Computed values

RPBE//rev-vdW-DF2 run on reaction Ni(tmeda)* → Ni(CH3N(CH3)CH2CHN(CH3)CH3)* + H* on Ni/Si-terminated NiSi(010) (axes b < a < c), tmeda: tetramethylethylenediamine (remark: this method puts whole depositions too far uphill) finished: reaction energy (each species adsorbed separately) = -0.34 eV
PBEsol ΔSCF on r2SCAN geometries run on w-aluminium nitride, (Hf_Al–Ga_Al) defect complex, charge -1, atom: N with 3 Al at 1.79 to 1.95 Å and 1 Hf at 2.02 Å, 2.0 Å from the defect (remark: such values missed their lab check) finished: core-level N 1s binding-energy shift (relative to the perfect crystal) = -1.95 eV
r2SCAN+rVV10 run on clean (110) face of GaAs, reaction CCl4(g) → CCl3* + Cl* (dissociative adsorption; CCl3 goes to the As atom and Cl to the Ga atom) at two bonded surface atoms (bare Ga and bare As), slab model with a 1.35 nm² lateral cell finished: length of the new C-As bond in the product = 2.03 Å, length of the new Cl-Ga bond in the product = 2.18 Å
PBEsol + harmonic transition-state theory on rescaled r2SCAN geometries and vibrations run on tantalum aluminum carbide (Ta2AlC) in P6_3/mmc, F interstitial migration, slowest axis ∥ [001] (remark: not checked against measurements; one saddle of the network is mostly a move of host atoms, with an assumed prefactor) finished: log10 of the diffusivity in m²/s (100 °C) = -115.1, log10 of the diffusivity in m²/s (400 °C) = -66.3, log10 of the diffusivity in m²/s (800 °C) = -43.7, activation energy of diffusion (Arrhenius slope at 400 °C) = 8.11 eV, log10 of the diffusion prefactor D0 in m²/s (400 °C) = -5.6